BeTe in #216, biaxially strained by +2.4% in the (110) plane by GFN1-xTB (tight binding) → volume 22.2 Å³/atom